Crystal; System; Method; Remark; E_ads (negative for stable adsorption) [eV]
SiF4/α-cristobalite SiO2(101) with 4.9 Si–CH3 nm⁻²; associative (non-dissociative) adsorption at 0.61 nm⁻²; r²SCAN+rVV10; not checked against measurements; -0.25
NEt3 adsorbed on Co(0001), with a full layer of H in fcc hollows; associative (non-dissociative) adsorption at 1.19 nm⁻²; rev-vdW-DF2; not checked against measurements; -0.53